Sc2MnS3 in Immm was studied in PBEsol (remark: not the ground state), where its mean distance from Mn to its 6 nearest neighbours equals 2.540 Å.
Within LDA, TiNbMn2Fe2 in Cmc21 is found to have a mean distance from Mn to its 6 nearest neighbours of 2.335 Å.
Within PBE, thortveitite-type Mn2V2O7 (remark: not the ground state) is found to have a mean distance from Mn to its 6 nearest neighbours of 2.140 Å.
LaMn2Ir2As12 in C2/m was studied in PBE, where its mean distance from Mn to its 6 nearest neighbours equals 2.383 Å.